DFT results

La6CoPt2Br3 (C2/m); r2SCAN+rVV10; field gradient Vzz (Co): -0.71 ×10²¹ V/m²; field gradient's asymmetry (Co): 0.23; quadrupole coupling size (Co): 7.25 MHz; highest NQR line (Co): 1.54 MHz
RbLiPu2Se4 (Cmcm); r2SCAN+rVV10; volume: 28.0 Å³/atom
RuTa3S8 (Imm2); HSE06 hybrid DFT; sizes of the largest moments within atomic spheres (Ta): 0.33 μB
Cs4K2CuSi2O8 (P42/mnm); r2SCAN meta-GGA; bulk modulus: 41 GPa
BaCuNiF7 (C2); HSE06 hybrid DFT; calculated least direct gap: 1.93 eV
vanadyl arsenate (P21/c); r2SCAN meta-GGA; quadrupole coupling size (As): 23.6 MHz; highest NQR line (As): 13.6 MHz
SrIr12B6 (R-3m); r2SCAN meta-GGA; mean Bader basin volume (Sr): 17.1 Å³; mean Bader basin volume (Ir): 15.9 Å³; mean Bader basin volume (B): 6.6 Å³
CeBiBr6 (C2/m); HSE06 hybrid DFT; calculated least direct gap: 3.88 eV
Sr2HfVO6 (C2/m); r2SCAN+U; electron mass (along a): 0.79 m_e; electron mass (along b): 0.80 m_e
Tl2Au4S3 (Pmmn); r2SCAN meta-GGA; mean electron mass: 0.39 m_e
C8H6N6NiZn (C2/c); r2SCAN+rVV10; electrons per atom (filled shells, N 2p): 3.7; band centre from the valence band top (filled shells, N 2p): -3.67 eV; electrons per atom (filled shells, H 1s): 0.6; band centre from the valence band top (filled shells, H 1s): -5.37 eV
PdIn4Ga (I41/amd); r2SCAN meta-GGA; absorption of a small sphere in water (400 to 700 nm): 8.9 μm²/μm³; absorption of a small sphere in water (700 to 1350 nm): 3.5 μm²/μm³